crystal; system; functional; remark; ΔV_m (> 0 if the migration barrier rises under compression) [Å³]; slope of migration energy vs. tensile biaxial strain in the (001) plane [meV/%]; (∂E_m/∂ε)_min over orientations, uniaxial stress along [100], tension positive [meV/%]; (∂E_m/∂ε)_max over orientations, uniaxial stress along [100], tension positive [meV/%]
rhombohedral perovskite LaAlO3; diffusion of oxygen-site fluorine via oxygen vacancies, path: the lowest for long-range travel, charge +1; hybrid DFT (HSE06); "rough, as the host's stress is far from linear; a rival form or path lies close; the pair may not be bound; an unconfirmed saddle; not checked against measurements"; 7.0; -16; -65; 30